| formula | system | method | d(Sb–Ge) at the TS (bond formed) [angstrom] | d(C–Ge) at the TS (bond formed) [angstrom] | R(Sb-C) in the transition-state geometry, bond broken [angstrom] | lower bound on the imaginary frequency of the transition state [cm^-1] |
|---|---|---|---|---|---|---|
| clean Ge(001)-2×1 | reaction Sb(CH3)3(g) → Sb(CH3)2* + CH3* (dissociative adsorption; the two halves go to facing atoms of two dimer rows) at whichever two nearby dimer atoms give the lowest path (bare Ge and bare Ge), 2.56 nm² cell | r2SCAN+rVV10 | 3.03 | 2.45 | 2.42 | 176 |